Calculated properties

With HSE06, we obtain for interstitial carbon near the interfaces of SiO2 on the polar basal faces of 4H-SiC (d = 4.2 Å on the 4H-SiC side of interface 1 with SiO2, Si face (0001), bonding 1C+2Si (q = +2), 1C+3Si (q = -2)) (remark: one site in one model; its depth differs with its charge) a total spin magnetic moment (q = -1) of 1 μB, a length of the shortest bond formed by the C atom, with C, in the -1 charge state of 1.421 Å, an intrinsic atomic orbital charge, C atom, q = -1 of -0.87 e and a Hirshfeld spin on the main spin-bearing atom, C, q = -1 of 0.44 μB.
Calculations on (tert-butyl)phosphine adsorbed on Si(110) slab with one H adsorbed on each Si atom of the top layer (1.25 nm² supercell, gas pressure 10 Pa) with transition-state theory on rev-vdW-DF2//r2SCAN+rVV10 (remark: not checked against measurements) yield a log10 θeq of the intact molecule at 250 °C, neglecting reactions of -9.6.
Calculations on the gas-phase dissociation ZnEt(tBu)⁺ → ZnEt⁺ + tBu with ωB97M-V//ωB97X-D3(BJ) (remark: not checked against measurements) yield a reaction energy for dissociation at 0 K of 1.86 eV.
With ωB97M-V//ωB97X-D3(BJ), we obtain for the gas-phase addition of HCHO to OsO4 to form OsO2(HCOO)(OH) (remark: not checked against measurements) an enthalpy of reaction at 298 K of -194.3 kJ mol⁻¹, a reaction Gibbs free energy (T = 100 °C, p = 1 bar) of -143.7 kJ mol⁻¹, a reaction Gibbs free energy (T = 200 °C, p = 1 bar) of -129.9 kJ mol⁻¹, a reaction Gibbs free energy (T = 300 °C, p = 1 bar) of -116.2 kJ mol⁻¹ and a reaction Gibbs free energy (T = 400 °C, p = 1 bar) of -102.7 kJ mol⁻¹.
Calculations on the reaction Mo(cht)(CO)3 → Mo(cht)(CO)2* + CO (Mo(cht)(CO)3 = tricarbonyl(cycloheptatriene)molybdenum) at a full inhibitor layer of butylphosphonic acid (bound by BuPO3H2 + OH* → PC4H10O3* + H2O; 3.4 per nm²) on non-crystalline SiO2 with 4.1 surface OH groups per square nanometer (in-plane cell area 1.45 nm²) with r2SCAN+rVV10 (remark: not checked against measurements; from a constrained structure, not a true saddle; one patch of a glass that a learned potential made; the slab has a lower form) yield a transition-state energy relative to the separated reactants of 3.11 eV, a ΔE‡ (from the adsorbed state) of 3.87 eV and an inhibitor-induced shift in transition-state energy (inhibited minus uninhibited surface, each at its best site) of 2.43 eV.
Calculations on an O atom (neighbours Zn at 1.90 Å (which has 4 O), In at 2.05 Å (5 O), In at 2.14 Å (6 O); 2.43 Å from the defect) at an O vacancy holding two H (charge +1; as two H on metals; the missing O was bonded to 2 In and 1 Ga; nearest metals Ga at 1.7 Å, In at 2.1 Å, Zn at 3.1 Å, In at 3.3 Å and Zn at 3.3 Å) in a-InGaZnO (In:Ga:Zn = 5:1:6) with LAK on r2SCAN geometries (remark: a learned potential made the glass; the structure isn't a minimum in HSE06; this form is never the stable one in HSE06) yield a s-projected atomic spin population (PAW sphere) of 0.005 electrons and an atomic p spin population (PAW sphere) of 0.134 electrons.
With r²SCAN, we obtain for an O atom (bonded to 2 In and 1 Ga; to 1 In, 1 Ga and 1 Zn without the defect; 2.78 Å from the defect) at interstitial H (charge +1; as a hydroxyl; nearest metals Ga at 2.5 Å, Ga at 2.5 Å, In at 2.6 Å, Ga at 2.9 Å and Ga at 3.3 Å) in a-InGaZnO (In:Ga:Zn = 1:2:1) (remark: not checked against measurements; a learned potential made the glass; without the cell's charged background, about 0.2 eV higher per unit of positive charge; with the core hole its sign may differ) a ΔEB(O 1s, initial state) with respect to the pristine-film O average of -0.68 eV and an initial-state O 1s core-level shift (CLS) from the same atom's binding energy in the pristine structure of -0.04 eV.
Calculations on sulfur on W sites in the tetragonal WSi2(110) / Ta-terminated WC-type TaN(0001) coincidence interface (area per solute 0.71 nm², supercell with 4:9 surface cells, rotation angle 0.2°, in-plane strains in TaN of 3.1% and 2.3%) with r²SCAN (remark: this method missed its lab check; an idealized interface, with no sites tried inside the TaN; the host has moments that may be an artifact; the conductor would break within itself first) yield a Rice-Wang change in work of separation per solute atom, solute on the TaN fracture surface (negative if embrittling) of -4.92 eV and a change in work of separation per unit area, solute on the TaN fracture surface of -1.11 J/m2.
Calculations on Cr single atom on defective free-standing 1H-WSe2 monolayer with a seven-atom vacancy (1 W + its 6 Se neighbours) with HSE06+rVV10 on r2SCAN+rVV10 geometries (remark: the same calculation in r2SCAN+rVV10 missed its lab check; the empty opening is metastable) yield an E_bind at the most favourable binding site, free-atom reference, positive when bound of 4.66 eV and an energy relative to an adatom on the pristine sheet at its deepest site of -3.91 eV.
With optB88-vdW//rev-vdW-DF2, we obtain for SiHI3 on the Si-terminated C49-TiSi2(021) surface (a < c < b) (remark: the same calculation in rev-vdW-DF2 missed its lab check) an adsorption energy E_ads (negative = bound) of -0.73 eV and an E_form (ref. HI(g), SiH4(g), H2(g)) of -2.79 eV.
With HSE06 on r2SCAN geometries, we obtain for an O atom (bonded to 1 Ga and 3 Zn at 1.81 to 2.23 Å) in a-InGaZnO (In:Ga:Zn = 1:1:4) (defect-free quenched configuration #1) (remark: such values missed their lab check; a learned potential made the glass) an oxygen-17 quadrupolar coupling C_Q of -2.42 MHz.
With ωB97M-V//ωB97X-D3(BJ), we obtain for the gas-phase dissociation MeNO2⁻ → CH2NO2⁻ + H (parent molecule: nitromethane) (remark: not checked against measurements) a reaction energy for dissociation at 0 K of 2.05 eV.
Calculations on the reaction N-H* + HfCl4 → N-HfCl3* + HCl on amorphous Si3N4 with 4.3 F and 4.3 NH per nm² (1.16 nm² cell) with optB88-vdW//r2SCAN+rVV10 (remark: not checked against measurements; its edge-sharing tetrahedra may be unusually reactive; one patch of a glass that a learned potential made; the slab has a lower form) yield an adsorbed-product state energy with respect to the isolated reactants of -0.11 eV, an E(separated products) − E(separated reactants) of 0.25 eV and a byproduct desorption energy, E_des of 0.36 eV.
Calculations on a Si dangling bond (backed by three Si, a centre of the Pb family) near the interface of SiO2/Si(001) (0.9 Å into the Si from interface 1, total charge +1, reaction: Si-H + H on an anion → bare Si + H2) with HISS + transition-state theory with a kT/h prefactor (remark: one path at one site in one model; the H2 is bound to the site; may include a change elsewhere in the stack; the same calculation in HSE06 missed its lab check) yield a decadic logarithm of the ZPVE-corrected rate constant of the reverse reaction in s⁻¹ at 125 °C of 5.9 and a decadic logarithm of the ZPVE-corrected rate constant of the reverse reaction in s⁻¹ at 400 °C of 9.0.
Calculations on an In atom (bonded to 5 O at 2.08 to 2.25 Å) in In-Zn-O in the amorphous phase (In:Zn at. ratio 2:1) (defect-free quenched configuration #2) with LAK on r2SCAN geometries (remark: such values missed their lab check, which had only other elements; a learned potential made the glass) yield a ¹¹⁵In NQCC (C_Q) of 191 MHz.
With harmonic transition-state theory on r2SCAN+rVV10//rev-vdW-DF2, we obtain for *AlH2Cl → *AlH2 + *Cl over W(110) (remark: the same calculation in rev-vdW-DF2 missed its lab check on barriers; the barrier may be far too high, as the path may not begin at the reactant's lowest pose) a log10 of the forward rate coefficient in s⁻¹ at 200 °C of 4.4, a log10 of the forward rate coefficient in s⁻¹ at 300 °C of 5.8, a log10 of the forward rate coefficient in s⁻¹ at 400 °C of 6.8, a log10 of the backward rate constant in site⁻¹ s⁻¹ at 300 °C and unit coverages of 6.3 and a log10 of the reaction probability per gas-surface collision at 300 °C of 0.0.
Calculations on In at the Be position (InBe) in alpha-BeO (defect charge -1, conc. 1E20 cm-3, w/o free-carrier scattering, directional avg.) with PBEsol (partly with r2SCAN force constants) + T-matrix and Boltzmann transport (remark: the same calculation in r2SCAN missed its lab check on dopants that give free carriers; from a small supercell, whose images affect the defect strongly) yield a lattice thermal conductivity at 300 K with defect scattering from the mass difference only of 185 W/m·K.
With r²SCAN, we obtain for HfVSi (space group P4/nmm) (r2SCAN structure) a ballistic conductance per unit area across the (001) plane of 0.289 ×10¹⁵ S/m², a ballistic conductance per unit area across the (100) plane of 0.545 ×10¹⁵ S/m², a ballistic conductance per unit area across the (110) plane of 0.477 ×10¹⁵ S/m², a ballistic conductance per unit area across the (101) plane of 0.499 ×10¹⁵ S/m² and a ballistic conductance per unit area across the (111) plane of 0.467 ×10¹⁵ S/m².
With PBE0-D3(BJ)/SMD//B3LYP-D4, we obtain for the aqueous reaction of water with the SiO2 model cluster Si(OH)3-OSiH3 that breaks the Si–O bond (1 further explicit water, in pure water, associative path) (remark: this method missed its lab check) a Gibbs free energy barrier at 25 °C (largest rise from the reactants or any preceding minimum) of 109.2 kJ mol⁻¹ and a log10 of the pseudo-first-order Eyring rate constant per bond in s⁻¹ at 25 °C in pure water of -6.3.
Calculations on a Ga atom (bonded to 4 O; 3.35 Å from the defect) at an O vacancy holding one H (charge +1; as H on metal; the missing O was bonded to 1 Ga and 2 Zn; nearest metals Ga at 1.9 Å, Zn at 2.0 Å, Zn at 2.3 Å, In at 3.0 Å and Ga at 3.4 Å) in a-InGaZnO (In:Ga:Zn = 5:1:3) with HSE06 on r2SCAN geometries (remark: such values missed their lab check; a learned potential made the glass) yield a ⁷¹Ga NMR quadrupolar coupling parameter C_Q of 19.2 MHz.
With CCSD(T)//ωB97X-D3(BJ), we obtain for the gas-phase ion-pair dissociation e⁻ + BF(NH2) → B(NH2)⁺ + F⁻ + e⁻ (remark: not checked against measurements) a thermochemical onset at 0 K of 11.20 eV.
Calculations on an O vacancy near the interface of monoclinic HfO2(001) on amorphous SiO2 (0.5 Å into the monoclinic HfO2 from interface 2, at a site bonded to 2 Hf + 1 Si) with HSE06 (remark: one site in one model) yield a total spin magnetic moment (q = -2) of 0.00 μB and a shortest interatomic distance across the vacant site, Si-Hf, for charge state q = -2 of 2.71 Å.
With rev-vdW-DF2, we obtain for a substitutional C atom in the top layer of Mo(110) (C shifts off the site during geometry optimization) (remark: this method missed its lab check on pure metals) a substitution energy E_subst with CH4 gas minus 2 H2 as the C source and solid Mo as the Mo sink of 2.19 eV and an energy change on moving the impurity to this site from an equivalent site 4.4 Å below the surface of -1.43 eV.
With r²SCAN, we obtain for the Σ5 (310)[001] symmetric tilt grain boundary in fluorite NiSi2 (remark: not checked against measurements) an EGB of 0.841 J/m2 and an excess volume per unit area of 0.36 Å.